First-principles data

* COOH adsorbed on Rh(211) precovered with 1.7 (MeCp) per nm², 1.78 nm² cell: optB88-vdW//rev-vdW-DF2 (remark: the same calculation in rev-vdW-DF2 missed its lab check on clean surfaces; the layer has a lower arrangement that the search missed) ΔEf (vs. H2O(g), CH4(g), H2(g)) 0.73 eV
* TiBr adsorbed on Si/Ti-terminated C54-TiSi2(131) (axes a < b < c): r2SCAN+rVV10//rev-vdW-DF2 (remark: the same calculation in rev-vdW-DF2 missed its lab check) formation energy (reference species: Ti(s), HBr(g), H2(g)) -2.65 eV
* interstitial O defect in the near-interface region of an amorphous Al2O3/bixbyite In2O3(001) stack, 2.7 Å into the amorphous Al2O3 from interface 2, bonded to 1 Al + 1 In + 1 O at charge +2, bonded to 3 Al at charge -2, Fermi level at the VBM of bixbyite In2O3, against O2 molecules: r²SCAN (remark: one site in one model; not checked against measurements) formation energy (q = 0) 0.76 eV
* HCO on Ir(211) in the presence of preadsorbed acac (1.6 ligands/nm²), 1.82 nm² cell, acac: acetylacetonate: rev-vdW-DF2 (remark: this method missed its lab check on clean surfaces; the layer has a lower arrangement that the search missed; the search may have missed a lower arrangement of the layer) ΔEf (vs. CH4(g), H2O(g), H2(g)) 0.69 eV
* AlCp adsorbed on Al-terminated NiAl(100): RPBE//rev-vdW-DF2 (remark: the same calculation in rev-vdW-DF2 missed its lab check; an adsorbate's ring lies on the surface, and has nearly left its metal) formation energy (against AlCp(g)) -1.37 eV, formation energy (reference species: Al(s), CH4(g), H2(g)) 5.85 eV
* substitutional carbon defect (C_Si) near the SiO2-on-SiC interface (4H polytype, (1-100) plane), 5.8 Å into the amorphous SiO2 from interface 1, at a site bonded to 4 O, Fermi level at the VBM of 4H-SiC, against graphite and Si: r²SCAN (remark: one site in one model; its depth differs with its charge; not checked against measurements) formation energy (q = +1) 7.98 eV, formation energy (q = -1) 11.16 eV
* Zn substituting for Si near the a-SiO2/a-InGaZnO4 interface, 5.7 Å into the amorphous SiO2 from interface 2, at a site bonded to 4 O, Fermi level at the VBM of amorphous InGaZnO4, against hcp Zn and Si: r²SCAN (remark: one site in one model; includes a wider rearrangement of the stack; not checked against measurements) formation energy (q = -2) 11.12 eV